DFT results

formula; space group; case; theory; remark; result
MgZnTe2; Pmn21; +2% uniaxial strain along [100]; HSE06 hybrid DFT; -; "unit-cell edge length a 4.529 Å; lattice parameter b 8.935 Å; cell length c 6.231 Å; density 4.543 g/cm3; nearest-neighbor distance averaged over all atoms 2.695 Å; shortest Zn–neighbor distance in the first coordination shell 2.663 Å"
Ge2Bi2Se5; -; two-dimensional (2D) nanosheet, -0.5% biaxial strain in its plane; r2SCAN meta-GGA; -; valence band maximum below the vacuum level 5.59 eV
trigonal TaSn3S2Se6; #156; -; rev-vdW-DF2; -; formation energy from the elements -0.47 eV per atom
Mg2SnGeO4; Cm; -; DFT (PBEsol); -; theoretical E_gap 1.67 eV
L12 ScIr3; Pm-3m; -; DFT (PBEsol); -; "C44 185.6 GPa; isotropic Poisson ratio (VRH) 0.296; longitudinal wave speed c_L in a polycrystal 5.046 km s⁻¹; transverse wave speed c_T in a polycrystalline solid 2.717 km s⁻¹; θ_D from elastic constants 368.0 K"
GeBi4S7; Cm; -; r2SCAN+rVV10; doubtful; harmonic mean of the directional hole effective masses 0.516 m_0
monoclinic Ru2PdNiSiGe3; #6; -; r2SCAN meta-GGA; -; "density 8.795 g/cm3; nearest-neighbor distance averaged over all atoms 2.419 Å"
Nb2CrRh; P4/mmm; -; DFT (PBEsol); -; "density 9.471 g/cm3; nearest-neighbor distance averaged over all atoms 2.658 Å; unit-cell edge length a 3.084 Å; cell length c 6.281 Å; average distance from the Nb site to its 14 nearest neighbors 2.866 Å"
orthorhombic Mg3PbH2; #63; -; HSE06 hybrid DFT; -; lowest zone-centre optic mode frequency (negative when imaginary) 48.11 1/cm
monoclinic La4Ru4AlGa; #5; -2.4% biaxial strain in the (100) plane; AM05; -; DOS near E_F (about ±0.2 eV) 0.571 states/eV per atom
orthorhombic FeCo2B; #62; -; r2SCAN meta-GGA; -; magnetic moment per atom 1.39 μ_B/atom
tetragonal Pb2HfSnO6; #123; -; DFT (PBEsol); -; median photon energy hν for optical transitions 5.861 eV